Calculated properties

trigonal Ag-Au-In compound Ag2AuIn (#156) by r2SCAN => lattice parameter a 3.035 Å, lattice parameter c 9.445 Å, crystallographic density D_x 11.62 g/cm^3, mean NN distance 2.904 Å, min. internuclear distance 2.872 Å
rhombohedral indium gallium phosphide InGaP2 (#166), Hg_{In}, 1-in-8 replacement by r2SCAN => lattice parameter a 3.973 Å, lattice parameter c 40.32 Å, average nearest-neighbor distance at the 4-coordinate dopant site 2.546 Å, per-atom volume change ΔV/V_0 -0.677 %